First-principles data

- GaInO$_{4}$Zn (#10), Zn antisite on the Ga site complexed with an O vacancy, no cation disorder, O site with first shell of 2 Ga + 2 Zn at mean distance 1.99 Å, net spin moment 1 μB in charge state 0 and 0 μB in charge state -1: HISS (remark: one charge is never the lowest (negative U); such values missed their lab check) E$_{abs}$ for electron photoemission to the conduction band from q = -1 (vertical) 1.85 eV, classical (Franck-Condon) emission energy for radiative hole capture at charge -1 2.20 eV
- Mo$_{2}$N (#141), Al interstitial migration: HSE06 on r²SCAN geometries (remark: not checked against measurements; the host's order may not be its lowest; the perfect host can distort, which makes this less sure; a lower, rearranged form of the interstitial may be missing; a lower, disordered structure isn't counted; a hybrid on so coarse a k-mesh is unreliable in a metal) activation energy for migration in three dimensions 0.44 eV